Simulation summary

Q: What does rev-vdW-DF2//r²SCAN+rVV10 give for the reaction O-H* + SbCl3 → O-SbCl2* + HCl (first ligand exchange) on α-cristobalite SiO₂(101) with 4.9 single Si-OH groups per nm² (1.63 nm² cell) (remark: r2SCAN+rVV10 missed its lab check on barriers)?
A: The reaction barrier, largest energy increase from a minimum to a saddle is 0.56 eV, the ETS relative to separated reactants is -0.03 eV, the ΔE‡_rev (referenced to an intermediate) is 0.08 eV and the overall reaction barrier, maximum energy rise from any state to a subsequent state, including product desorption is 0.87 eV.

Task: estimate the PBEsol on rescaled r²SCAN geometries result for cleavage fracture on (100) planes in IrSi in Pnma, orthorhombic (MnP-type structure, axes b < a < c, cut between atomic planes 0.76 Å apart, with Si outermost on both sides) (remark: not checked against measurements).
Answer: relaxed cleavage energy (sum over both faces, 1×1 cell) 5.72 J m-2, rigid decohesion energy (sum over both surfaces, no relaxation) 5.85 J m-2 and peak cohesive stress in unrelaxed cleavage, approximated by the stress at r2SCAN's peak-stress opening 44.5 GPa

Task: estimate the harmonic transition-state theory on RPBE//rev-vdW-DF2 result for the reaction RhCp(CO)* → Rh(CO)* + (Cp)* on Rh(100) (remark: a ligand is bound by another atom than usual; an adsorbate's ring lies on the surface, and has nearly left its metal).
Answer: 200 °C forward rate constant, log10(k/s⁻¹) 8.4, 300 °C forward rate constant, log10(k/s⁻¹) 9.2 and 400 °C forward rate constant, log10(k/s⁻¹) 9.9

Task: estimate the rev-vdW-DF2 result for Al(CH3CH(CH2)CH3)2Br adsorbed on Al-terminated D023-ZrAl3(110) (remark: this method missed its lab check; some starts fell apart, so it may be short-lived).
Answer: Ead (negative = bound) -1.73 eV and formation energy relative to Al(s), HBr(g), CH₄(g) and H₂(g) 2.27 eV

Task: estimate the r2SCAN result for a Zn atom (bonded to 4 O; 3.00 Å from the defect) at interstitial H (charge -1; as H on metal; nearest metals Zn at 1.6 Å, Ga at 1.7 Å, Zn at 3.0 Å, Ga at 3.2 Å and In at 3.3 Å) in a-InGaZnO₄ model prepared by cooling at 3 K/ps (remark: not checked against measurements; a learned potential made the glass; usually not the lowest form at this charge; without the cell's charged background, about 0.2 eV higher per unit of positive charge; with the core hole its sign may differ).
Answer: initial-state Zn 1s core-level binding energy shift relative to the Zn average in the defect-free film -0.08 eV and ΔEB(Zn 1s, initial state) with respect to the same site in the defect-free cell -0.16 eV

Task: estimate the HSE06-D3(BJ)//r²SCAN+rVV10 result for the reaction Zr(tfac)3* + F* + Htfac(g) → Zr(tfac)4* + HF(g) (tfac = trifluoroacetylacetonate) at a top Zr atom (originally bonded to 6 F) on ZrF₄(100) in the β phase (1.54 nm² cell) (remark: not checked against measurements; a state may be metastable; crowded by its periodic images).
Answer: reaction energy of the ligand's uptake 0.93 eV

Task: estimate the HISS result for an As dangling bond (backed by one As, one Ga and one In) with added Cl near the interface of Al₂O₃ on As-terminated In₀.₅Ga₀.₅As(001) (1.3 Å into the In0.5Ga0.5As from interface 2, the lower As-terminated (001) face of In0.5Ga0.5As against Al2O3) (remark: one site in one model; a metastable level in HSE06; a lower structure may be missing; the passivant also bonds to other atoms; a nearby site is lower; a lower state of another sort isn't counted; the carrier is trapped on other atoms nearby; the same calculation in HSE06 missed its lab check).
Answer: +1/0 CTL relative to the In₀.₅Ga₀.₅As VBM 0.22 eV

Task: estimate the RPBE//rev-vdW-DF2 result for the bond scission CH₃CH₂OH(a) → CH₃CH₂O(a) + H(a) on Mo(110) with an ethylbenzene adlayer of 1.7 molecules/nm² (1.75 nm² cell, PhEt: ethylbenzene) (remark: the search may have missed a lower arrangement of the layer; any barrier to entering the layer is left out).
Answer: energy of the activated complex relative to the reactant in the gas phase 0.49 eV

Q: What does ωB97X-D3(BJ) give for the transition state of the gas-phase ligand exchange PtH(MeCp)(CH3)2 + BH3 → PtH2(MeCp)(CH3) + BH2CH3 (singlet path)?
A: The imaginary-mode wavenumber (magnitude) is 254 cm-1, the d(Pt–B) of the additional bond between the reactants is 2.59 angstrom, the Mayer bond order (MBO) of the additional Pt–B bond linking the reactants is 0.14 and the total Hirshfeld charge of the reactant 1 fragment is 0.17 e.

Task: estimate the r2SCAN result for a Ta-on-C substitution in 4H-SiC in P6₃mc, hexagonal (4H polytype, quasi-cubic (k) C site, charge +2, 1 unpaired electron, Ta relaxed off the site).
Answer: Ta displacement from the ideal lattice site 0.94 angstrom

Task: estimate the transition-state theory with Eckart tunneling on ωB97M-V//ωB97X-D3(BJ) result for the gas-phase ligand exchange NbCp(CO)4 + AlH3 → NbH(CO)4 + AlH2Cp (remark: not checked against measurements; in ωB97M-V at 300 °C it's limited by the products' separation, so only an upper bound).
Answer: log10 k at 100 °C (high-pressure limit, k in cm³ molecule⁻¹ s⁻¹) -39.8, log10 k at 200 °C (high-pressure limit, k in cm³ molecule⁻¹ s⁻¹) -32.7, log10 k at 300 °C (high-pressure limit, k in cm³ molecule⁻¹ s⁻¹) -28.1 and log10 k at 400 °C (high-pressure limit, k in cm³ molecule⁻¹ s⁻¹) -24.9

Q: What does r²SCAN+rVV10 give for a wurtzite-phase ZnO(0001) film with top and bottom RhAl(110) electrodes shorted together (8 cation planes thick, CsCl-type RhAl strained to fit the film, abrupt single-domain model, planes counted from the interface that the polarization points away from) (remark: not checked against measurements; the electrode is strained by up to 6.0%)?
A: The out-of-plane polar cation–anion displacement in cation layer 7 is 0.65 angstrom and the out-of-plane polar cation–anion displacement in cation layer 8 is 0.71 angstrom.

Q: What does HSE06 give for a Ta-on-Hf substitution in HfZrO₄ in Pc, monoclinic (net spin 2 μB at charge -1 and 1 μB at charge -2) (remark: one charge is never the lowest (negative U))?
A: The mass-weighted structural difference ΔQ = (Σ mi ΔR_i²)^½ between charge states -1 and -2 is 8.43 amu^½ Å and the max. atomic displacement, -1/-2 is 0.53 angstrom.

Q: What does RPBE//rev-vdW-DF2 give for the bond-breaking step CH₃OH* → CH₃* + OH* on Ir(211) with a pre-adsorbed (EtCp) layer of 1.6 nm⁻² (1.82 nm² cell)?
A: The activation energy from the adsorbed reactant is 1.59 eV, the Ea,rev (from separately adsorbed products) is 2.63 eV and the energy of the activated complex relative to the reactant in the gas phase is 1.52 eV.

Task: estimate the r²SCAN+rVV10 result for an unsupported (10-10)-oriented slab of 4 cation layers from the P-3m1 hexagonal polymorph of La₂O₃ (indexed on a 3.9 × 3.9 × 6.1 Å cell, 2×1 cell, with 2 HF taken up on each face per 48 Å² cell) (remark: not checked against measurements).
Answer: layer-averaged cation Bader charge (cation layer 1 from the surface, mean of top and bottom) 2.15 e and layer-averaged cation Bader charge (cation layer 2 from the surface, mean of top and bottom) 2.08 e

Q: What does PBE0-D3(BJ)/SMD//B3LYP-D4 give for hydrolysis of the B-O bond in B(OH)₂-OSi(OH)₃ (a borosilicate glass cluster model) by water in aqueous solution (2 further explicit waters, in pure water, associative path) (remark: this method missed its lab check)?
A: The ΔG(separated reactants → reactant complex) at 25 °C is 6.1 kJ mol⁻¹, the ΔG of TS1 for B-O bond formation at 25 °C with respect to the separate reactants is 40.1 kJ mol⁻¹, the G(first intermediate, adduct) − G(separated reactants) at 25 °C is 37.8 kJ mol⁻¹, the G_rel of the 2nd TS (3 H transfers, T = 25 °C, zero at isolated reactants) is 65.3 kJ mol⁻¹, the Gibbs free energy of the second intermediate (adduct) relative to the separated reactants at 25 °C is 55.2 kJ mol⁻¹ and the G(INT3, adduct) − G(separated reactants) at 25 °C is 64.2 kJ mol⁻¹.